First-principles data

When an O atom (bonded to 3 Zn; 3.23 Å from the defect) at interstitial H (charge -1; as H on metal; nearest metals Ga at 1.6 Å, Zn at 1.9 Å, Zn at 2.6 Å, Ga at 2.7 Å and Ga at 3.1 Å) in amorphous phase of In-Ga-Zn-O with 1:3:6 cation stoichiometry is calculated with LAK on r2SCAN geometries (remark: such values missed their lab check; a learned potential made the glass; usually not the lowest form at this charge), the ¹⁷O quadrupolar coupling constant C_Q is 4.33 MHz.

When interstitial Ta in cubic BAs (space group F-43m) is calculated with r2SCAN with HSE06 band edges (remark: a lower state may be missing), the no-phonon line energy for hole trapping by the defect in charge state 0 is 1.01 eV, the Franck-Condon shift d_FC for capture of a hole by a center of charge 0 is 0.08 eV and the emission FWHM at 300 K for hole capture in charge state 0 is 0.15 eV.

We ran r²SCAN on an O atom (bonded to 2 In, 1 Ga and 1 Zn; 2.79 Å from the defect) at an O vacancy holding one H (charge -1; as H on metal; the missing O was bonded to 2 In and 1 Zn; nearest metals In at 1.6 Å, In at 2.1 Å, In at 2.2 Å, Zn at 2.6 Å and Zn at 3.1 Å) in amorphous phase of In-Ga-Zn-O with 3:1:1 cation stoichiometry (remark: such values missed their lab check; a learned potential made the glass; it may ionize in a larger cell; metals trap two of the electrons, and in HSE06 such forms are almost never as stable as charge +1) and found that its ¹⁷O quadrupolar coupling constant C_Q is -2.16 MHz and its EFG tensor asymmetry is 0.53.

We ran HSE06 on Te on Si's site in diamond cubic Si (space group Fd-3m) (net spin 0 μB at charge +2 and 1 μB at charge +1) and found that its (2+/1+) charge transition level above the VBM is 0.73 eV and its (2+/1+) charge transition level below the CBM is 0.41 eV. Experiment gives Si (Fd-3m) a defect level above the valence band of 0.73 eV (for Te, double donor, Te+/Te2+ (A-center), optical threshold, approximate, photo-ESR) and a defect level below the conduction band of 410.8 meV (for Te, double donor, singly ionised centre (+/2+), isolated, ground state 1s(A1)).

We ran LAK + Boltzmann transport with a constant mean free path on tetragonal BaPd₂Sb₂ (space group P4/nmm, #129) (geometry optimized at the r²SCAN level) (remark: not checked against measurements) and found that its orbital magnetoresistance with the field perpendicular to the current (three-axis average, field × mean free path = 100 T nm) is 4.0 %, its orbital magnetoresistance with the field perpendicular to the current (three-axis average, field × mean free path = 1000 T nm) is 68 %, its three-axis-averaged longitudinal orbital magnetoresistance at Bλ = 100 T·nm is 2.0 % and its three-axis-averaged longitudinal orbital magnetoresistance at Bλ = 1000 T·nm is 21 %.

We ran HSE06 on r2SCAN+rVV10 geometries on Pca2₁ ZrO₂ with an uncompensated oxygen-vacancy concentration of 1.56% of the O sublattice (σ = 0, Zr₃₂O₆₃ cell, lowest unconstrained +P → −P path found for 32 f.u.) and found that its calculated electronic band gap (at the transition state) is 2.2 eV.

We ran ωB97M-V//ωB97X-D3(BJ) on gaseous NbBr4 (name: niobium tetrabromide) and found that its proportion of Nb 4d character in the extra electron's orbital in the optimised anion structure is 69 %, its proportion of Br 4p character in the extra electron's orbital in the optimised anion structure is 26 %, its excess-electron orbital weight outside the occupied free-atom shells (relaxed anion) is 5 % and its r_rms (added-electron orbital, anion at its optimized geometry) is 1.7 Å.

We ran transition-state theory with Eckart tunneling on ωB97M-V//ωB97X-D3(BJ) on the gas-phase reaction H2O + Si(OH)3(Si(OH)3) → SiH(OH)3 + Si(OH)4 (second reactant: a molecular model of an oxygen vacancy, which is an Si-Si bond; surface modeled: silica) (remark: not checked against measurements) and found that its base-10 logarithm of the limiting high-pressure rate constant k_∞ in cm³ molecule⁻¹ s⁻¹ at 100 °C is -31.2, its base-10 logarithm of the limiting high-pressure rate constant k_∞ in cm³ molecule⁻¹ s⁻¹ at 200 °C is -27.6, its base-10 logarithm of the limiting high-pressure rate constant k_∞ in cm³ molecule⁻¹ s⁻¹ at 300 °C is -25.2 and its base-10 logarithm of the limiting high-pressure rate constant k_∞ in cm³ molecule⁻¹ s⁻¹ at 400 °C is -23.6.

When a surface O atom (bonded to H and 2 Ir; 0.4 Å above the adsorbate-free surface's top heavy atom) beside the adsorbed product of the step RuCp2 → C10H9Ru* + H* (RuCp2 dissociates at a C-H bond of a ring) on p(2×2)-O/Ir(111) (0.25 ML, fcc hollow) (areal coverage of 0.98 per square nanometer) is calculated with RPBE ΔSCF on r2SCAN+rVV10 geometries (remark: its lab check passed, but had no case like this; the product may have lower forms), the binding energy of the O 1s photoemission line (zero at the Fermi level, calibrated using one measured line) is 530.39 eV.

When the reaction PH2* → PH* + H* on Ru(0001) is calculated with non-spin-polarized r2SCAN+rVV10//rev-vdW-DF2 (remark: the same calculation in rev-vdW-DF2 missed its lab check; these minima needn't be the lowest), the ΔE‡_fwd relative to the local minimum adjoining the TS on the reactant side is 0.007 eV and the intrinsic reverse barrier from the local minimum adjoining the transition state on the product side is 0.975 eV.

When gaseous BCl(OMe) (name: chloro(methoxo)boron) is calculated with r2SCAN-D4//ωB97X-D3(BJ) (remark: not checked against measurements), the vertical IP is 8.46 eV, the AIE is 6.74 eV, the vertical electron affinity EA_v is 0.21 eV, the adiabatic electron affinity E_ea is 0.69 eV and the E(neutral) − E(anion) at the anion's equilibrium geometry is 1.33 eV.

When the 3C polytype of SiC (F-43m) with aluminum substituting for 3.7% of the carbon at a dopant density of 1.8×10²¹ cm⁻³ (periodic dopants in charge state q = 0, undoped lattice parameters from r2SCAN, w/o SOC) is calculated with TASK on r2SCAN geometries (remark: not checked against measurements), the mag. moment/dopant is 0.97 μ_B, the local spin moment m_Al is 0.15 μ_B and the magnetic moment on the ligands of Al is 0.20 μ_B.

We ran r2SCAN + a Boltzmann size-effect model on orthorhombic NbPd₂ (space group Immm, #71) (single-crystalline, (111) top surface, in-plane current with I ⟂ [11̄0], specularity parameter p = 0 at all surfaces) (remark: not checked against measurements; its bulk resistivity comes from a calculation that missed its lab check) and found that its thin-film resistivity at 295 K and 5 nm thickness is 35.7 micro-ohm cm, its thin-film resistivity at 295 K and 10 nm thickness is 27.7 micro-ohm cm and its thin-film resistivity at 295 K and 20 nm thickness is 23.6 micro-ohm cm.

When an O atom (bonded to 1 In and 2 Zn; 2.89 Å from the defect) at interstitial H (charge -1; as H on metal; nearest metals Zn at 1.7 Å, Zn at 1.8 Å, In at 2.1 Å, Zn at 3.1 Å and Zn at 3.7 Å) in amorphous In-Zn oxide (In:Zn = 1:2) is calculated with LAK on r2SCAN geometries (remark: such values missed their lab check; a learned potential made the glass; usually not the lowest form at this charge), the ¹⁷O quadrupolar coupling constant C_Q is 2.36 MHz.

When gaseous AlMe3(CO) (name: carbonyltrimethylaluminium) is calculated with r2SCAN-D4//ωB97X-D3(BJ) (remark: not checked against measurements), the vertical IP is 9.06 eV, the AIE is 8.35 eV, the adiabatic electron affinity E_ea is 0.76 eV and the E(neutral) − E(anion) at the anion's equilibrium geometry is 1.56 eV.

We ran rev-vdW-DF2 on PhEt adsorbed on Mo(111) (PhEt: ethylbenzene) and found that its ΔZPE of adsorption is -0.17 eV, its Bader charge on the adsorbate (net) is -1.14 e, its work function change upon adsorption at one adsorbate per 1.2 nm² is -0.69 eV and its highest-frequency harmonic mode of the adsorbate is 3023 1/cm.